When AgCuHgSnTe4 (C2) is calculated with OFR2, the ΔH_mix relative to Cu2HgSnTe4 (I-42m) and Ag2HgSnTe4 (I-42m) is -2.597 meV/atom.